compound & symmetry & case & functional & remark & result \\
\hline
CoSi₂ & - & open step along [11-2] on the (111) surface, CaF2-type, unreconstructed vicinal (132), 7.5 Å wide terraces terminated by a complete Si-Co-Si trilayer, monolayer-high step, lowest-energy edge (PBEsol, midpoint of the chemical potential range), 1 extra Si per period beyond the bulk and terrace composition, least coordinated atom Si (CN = 5), average for Si sites with CN = 8 within 2.76 Å & DFT-PBEsol & - & z − z_bulk (z along the outward normal of the vicinal surface) 0.03 angstrom; average change from bulk in the lengths of bonds to neighboring atoms -0.1 % \\
gaseous GeCl3Br & - & - & PBE0-D3(BJ) & - & molecular dipole 0.41 D; HOMO energy, E_HOMO -9.18 eV; computed E_LUMO − E_HOMO 6.49 eV; zero point energy 13.8 kJ mol⁻¹; standard molar entropy at 298 K 371 J/(mol K); harmonic vibrational frequency of the most intense IR band 451 cm^-1 \\
HCO adsorbed on Rh(111) precovered with 7.9 O per nm² & - & 1.01 nm² cell & rev-vdW-DF2 & the layer rearranges into a higher form than its reference, and a lower one may exist; the search may have missed a lower arrangement of the layer & minimum adsorbate–surface C–Rh distance 1.94 angstrom; minimum adsorbate–surface O–Rh distance 2.17 angstrom; internal C-H bond length of the adsorbate 1.11 angstrom; internal C-O bond length of the adsorbate 1.24 angstrom \\
Al3Li & Pm-3m & Al on Li's site paired with one Li vacancy & RPBE + transition-state theory with r2SCAN vibrations & the same calculation in r2SCAN missed its lab check on diffusion in compounds & base-10 logarithm of the defect diffusivity in cm²/s at 300 °C -11.4 \\
cleavage of free ZrFCl⁺ into ZrCl and F with the charge retained on the F fragment & - & - & ωB97M-V//ωB97X-D3(BJ) & not checked against measurements; a ground state's spin is unsure & energy of dissociation at 0 K 17.11 eV \\
adsorbed NCCN on Ru(0001) & - & - & rev-vdW-DF2 & - & minimum adsorbate–surface C–Ru distance 2.19 angstrom; minimum adsorbate–surface N–Ru distance 2.04 angstrom; longest nitrogen-carbon bond length in the adsorbate 1.38 angstrom; d(C–C) in the adsorbate 1.41 angstrom \\
a single Cu adatom on one layer of pseudomorphic Ru on Cu(111) & - & - & transition-state theory on RPBE & not checked against measurements; the adatom is metastable, as it's lower once it enters or rearranges the surface; the adatom is partly embedded, or the surface buckles under it; the program warned about an electronic state; the added element's arrangement is assumed; the prefactor is assumed, and may be tenfold off & jump rate per path along the easiest diffusion direction at 25 °C 3.5e+10 s⁻¹; jump rate per path along the easiest diffusion direction at 100 °C 1.2e+11 s⁻¹ \\
pristine β-Si₃N₄(0001) & - & band of the N-C stretch of CH2 bonded to C and N (mixed with the N-C stretch of CH3 bonded to N; skeletal bend at Si bonded to four N; the highest in wavenumber of 3 such; one mode per cell) at the reacting site after the step Hf(NEtMe)4 → Hf(NEtMe)3* + NEtMe*, cell covering 1.5 square nanometres & rev-vdW-DF2 & the product may have lower forms & ⟨d⟩ of the stretching bonds 1.454 angstrom \\
an extra Ge atom in hydrogenated amorphous silicon nitride (SiN:H) with 20% H & - & charge +1, Fermi level at mid-gap, mean over cells' lowest sites & DFT (r2SCAN) & not checked against measurements; the glass is a bond-switching model; the guest binds to a flaw of the glass in some cells & solution energy with respect to elemental bulk Ge 2.71 eV; solution energy relative to an isolated Ge atom -1.16 eV \\
amorphous In-Ga-Zn oxide (In:Ga:Zn = 1:3:2) & - & O atom (bonded to 2 Ga and 1 Zn at 1.84 to 1.97 Å), defect-free, quenched sample 2 & HSE06 on r2SCAN geometries & such values missed their lab check; a learned potential made the glass & ¹⁷O C_Q 5.95 MHz \\
gaseous TeO2F2 & - & name: difluorodioxotellurium & ωB97M-V//ωB97X-D3(BJ) & - & adiabatic electron affinity 3.38 eV \\
Zn₂SiO₄ (amorphous) & - & reaction Si-O + H2O → Si-OH + H-O of one molecule with one Si-O bond, at one 1.62 Å bond picked for a low transition state, with the attacked Si bonded to 4 O, and the leaving O to 1 Si and 2 Zn at angles of 95° and 142° to the bond, in the product & r2SCAN+rVV10 & a learned potential made the glass; other bonds change too; the attacked bond doesn't fully break & Bader charge on the attacked Si atom 3.22 e; atoms-in-molecules (AIM) net charge of the leaving oxygen -1.42 e; partial charge (Bader) on the molecule's O -1.42 e; net atomic charge of the transferred H from Bader analysis 0.64 e \\
SiF₂I₂ adsorbed on the Si-terminated C54 TiSi₂(111) surface & - & - & rev-vdW-DF2 & this method missed its lab check & adsorption energy E_ads (negative = bound) -0.46 eV; formation energy ΔEf with respect to gaseous HF, SiH₄, HI and H₂ -4.22 eV \\
amorphous mixed oxide of indium, gallium and zinc in the atomic proportions 2:2:1 & - & In atom (bonded to 6 O; 2.65 Å from the defect) at interstitial H (charge +1; as a hydroxyl; nearest metals Zn at 2.4 Å, In at 2.6 Å, In at 2.7 Å, Zn at 2.8 Å and Ga at 2.9 Å) & LAK on r2SCAN geometries & such values missed their lab check, which had only other elements; a learned potential made the glass & nuclear quadrupole interaction constant C_Q(¹¹⁵In) -243 MHz \\
gaseous HfClBr⁻ & - & doublet, anion of: bromochlorohafnium & ωB97X-D3(BJ) & - & Hf–Cl interatomic distance 2.404 angstrom; Hf–Br interatomic distance 2.560 angstrom; angle Br-Hf-Cl 180 degrees \\
formation of MoH(NH₂)Cl₄ from MoCl₄ and NH₃ by gas-phase oxidative addition & - & - & PBE0-D3(BJ)//ωB97X-D3(BJ) & the same calculation in ωB97M-V missed its lab check on activation energies & singlet TS enthalpy relative to isolated reactants (T = 298 K) 159.6 kJ mol⁻¹ \\
the D023 Al3Zr(114) / 7 atomic planes of N-terminated rock-salt TiN(111) / D023 Al3Zr(114) junction & - & listed from the bottom up, matched at 1:8:1 surface cells, strained by up to 3.6%, close-packed rows parallel, the two leads aligned & DFT (r2SCAN) & an idealized interface & interlayer spacing at the TiN/top Al₃Zr interface 1.19 angstrom; shortest N-Al contact at the top Al₃Zr-on-TiN interface 1.98 angstrom; shortest N-Zr contact at the top Al₃Zr-on-TiN interface 2.21 angstrom; shortest Ti-Al contact at the top Al₃Zr-on-TiN interface 2.95 angstrom; shortest Ti-Zr contact at the top Al₃Zr-on-TiN interface 3.11 angstrom \\
an isolated pair of neutral Mn and Sr atoms & - & lowest electronic state found, classical scattering by the repulsive part of the potential, Sr striking Mn at rest, by laboratory energy & scalar-relativistic r2SCAN & not checked against measurements & nuclear stopping cross section at 259 eV 466 eV Å²; nuclear stopping cross section at 778 eV 881 eV Å²; nuclear stopping cross section at 2595 eV 1620 eV Å²; nuclear stopping cross section at 7785 eV 2450 eV Å² \\
amorphous mixed oxide of indium, gallium and zinc in the atomic proportions 5:1:6 & - & H atom (neighbours Zn at 1.78 Å (which has 4 O), Zn at 1.91 Å (4 O), In at 2.09 Å (5 O), Zn at 2.15 Å (5 O); nearest O at 2.14 and 2.27 Å) with the most spin in its sphere at interstitial H (charge 0; as H on metal; nearest metals Zn at 1.8 Å, Zn at 1.9 Å, In at 2.1 Å, Zn at 2.1 Å and In at 3.2 Å) & HSE06 on r2SCAN geometries & a learned potential made the glass; the structure isn't a minimum in HSE06; this form is never the stable one in HSE06 & Fermi contact term of the ¹H hyperfine interaction 778 MHz; principal ¹H hyperfine coupling constant of least magnitude 774 MHz; ¹H A-tensor principal value (middle by absolute value) 779 MHz; largest-magnitude eigenvalue of the ¹H hyperfine matrix 782 MHz \\
loss of hydrogen to the surface, cyclo[CCH₂CHCHCHCHCH₂CH]* → cyclo[CCH₂CHCHCHCHCHCH]* + H*, on Al-terminated θ-CuAl₂(001) & - & - & harmonic transition-state theory on r2SCAN+rVV10//rev-vdW-DF2 & the same calculation in rev-vdW-DF2 missed its lab check on barriers & log10 kf(200 °C) in s⁻¹ 1.7; log10 kf(300 °C) in s⁻¹ 3.6; log10 kf(400 °C) in s⁻¹ 4.9; log10 kb (s⁻¹ per site, unit coverages) at 300 °C 5.3 \\
bare W(110) & - & reaction MoCl5 → MoCl4* + Cl* at a full inhibitor layer of 3-hexyne (bound by hexyne → C6H9* + ½ H2; 3.4 per nm²), 1.48 nm² cell, gas at 10 Pa & transition-state theory on optB88-vdW//r2SCAN+rVV10 & not checked against measurements; each molecule is taken to wait as the bound ion; from a constrained structure, not a true saddle; the inhibitors move aside, over an unknown barrier; the top may be a constrained point on the way into the layer; with estimated vibrations & log10 of the back-reaction rate constant in s⁻¹ at 400 °C 11.5 \\
gaseous GaMe2(iBu) & - & name: isobutyldimethylgallium & r2SCAN-D4//ωB97X-D3(BJ) & this method's mean absolute error is over its lab check's limit & vertical IE 8.59 eV \\
the reaction Ta((CH3)3CN)(N(CH3)2)2N* → Ta((CH3)3CN)(N(CH3)2)2* + N* on N-terminated ε-TaN(10-11) & - & - & harmonic transition-state theory on r2SCAN+rVV10//rev-vdW-DF2 & the same calculation in rev-vdW-DF2 missed its lab check on barriers; no saddle was found on the path & log10 kf(200 °C) in s⁻¹ 5.0; log10 kf(300 °C) in s⁻¹ 6.2; log10 kf(400 °C) in s⁻¹ 7.1; log10 kb (s⁻¹ per site, unit coverages) at 300 °C 4.4 \\
α-quartz SiO2 & P3221 & C on Si's site next to Sn on Si's site, charge 0, atom: Sn with 4 O at 1.92 to 1.95 Å, part of the defect & r2SCAN ΔSCF & such values missed their lab check, which had only other elements & Sn 3d core-level binding energy shift relative to substitutional Sn on the Si site in charge state 0 0.15 eV; Sn 3d initial-state CLS vs. Sn_Si (q = 0) 0.21 eV; final-state contribution to the Sn 3d core-level shift relative to Sn on the Si site in charge state 0 -0.06 eV \\
magnesium- and zirconium-codoped wurtzite AlN, with 8.33% and 8.33% of cation sites occupied, respectively & - & σ = 0, Al₄₀Mg₄Zr₄N₄₈ SQS (one configuration), lowest path found for P reversal of 48 f.u., no constraint on the path & r2SCAN+rVV10 & - & VTS per cation 22.16 Å³; lattice parameter ratio c/a of the transition-state structure 1.578; computed band-gap energy (at the transition state) 2.6 eV \\
amorphous In-Ga-Zn oxide (In:Ga:Zn = 2:1:1) & - & In atom (bonded to 5 O; 3.80 Å from the defect) at interstitial H (charge -1; as H on metal; nearest metals Ga at 1.8 Å, In at 2.0 Å, Zn at 2.5 Å, In at 3.1 Å and Ga at 3.2 Å) & HSE06 on r2SCAN geometries & such values missed their lab check, which had only other elements; a learned potential made the glass; usually not the lowest form at this charge & nuclear quadrupole interaction constant C_Q(¹¹⁵In) -263 MHz \\
amorphous mixed oxide of indium, gallium and zinc in the atomic proportions 1:1:2 & - & O atom (bonded to 1 In, 1 Ga and 2 Zn; 2.29 Å from the defect) at interstitial H (charge -1; as H on metal; nearest metals Ga at 1.6 Å, Zn at 2.1 Å, Ga at 2.6 Å, Zn at 2.7 Å and Ga at 3.1 Å) & DFT (r2SCAN) & such values missed their lab check; a learned potential made the glass; usually not the lowest form at this charge & ¹⁷O C_Q 1.82 MHz; electric-field-gradient (EFG) asymmetry η 0.83 \\
the gas-phase dissociation YCp3 → YCp2 + Cp & - & - & B2GP-PLYP-D3(BJ)//ωB97X-D3(BJ) & not checked against measurements & bond cleavage energy at 0 K 4.24 eV \\
gaseous WCl5(OH) & - & name: pentachloro(hydroxo)tungsten & binary-encounter-Bethe (BEB) theory on Hartree-Fock orbitals with an ωB97M-V threshold & not checked against measurements; Hartree-Fock's electronic state may differ from DFT's & peak electron-impact total ionization cross section (TICS) 20.0 Å²; incident electron energy at maximum ionization cross section 76 eV \\
a-InGaZnO₄ at a low density of 4.75 g/cm³ & - & O atom (bonded to 1 In, 1 Ga and 1 Zn; 3.29 Å from the defect) at interstitial H (charge -1; as a hydroxyl; nearest metals Zn at 2.6 Å, In at 2.7 Å, Ga at 2.7 Å, Zn at 2.8 Å and Ga at 2.9 Å) & DFT (r2SCAN) & not checked against measurements; a learned potential made the glass; metals trap two of the electrons, and in HSE06 such forms are almost never as stable as charge +1; includes a lasting rearrangement of the glass; without the cell's charged background, about 0.2 eV higher per unit of positive charge; with the core hole its sign may differ & initial-state contribution to the O 1s binding energy shift from the average over O atoms in the defect-free film 0.12 eV; change in the atom's initial-state O 1s binding energy on introducing the defect -0.50 eV \\
unsupported (0001) nanosheet of 4 cation layers taken from the wurtzite polymorph of GaN (P6_3mc) & - & 2×2 cell, with 1 × (N³⁻ added on the positive face and N³⁻ taken off on the negative face) per 35 Å² cell & r2SCAN+rVV10 & not checked against measurements & interlayer separation Δz between cation planes 1 and 2 (plane 1 at the positive polar surface) 2.607 angstrom; interlayer separation Δz between cation planes 2 and 3 (plane 1 at the positive polar surface) 2.594 angstrom; interlayer separation Δz between cation planes 3 and 4 (plane 1 at the positive polar surface) 2.589 angstrom \\
O vacancy filled by one H in amorphous In-Ga-Zn oxide, In:Ga:Zn atomic ratio 2:1:3 & - & total charge -1, r(H–Ga) = 1.67 Å, r(H–Zn) = 1.73 Å, r(H···O) = 2.69 Å to the nearest O & DFT (r2SCAN) & a learned potential made the glass; this method's wavenumbers just missed their lab check & highest H vibrational frequency in the harmonic approximation 1540 cm^-1; QB(H) -0.46 e \\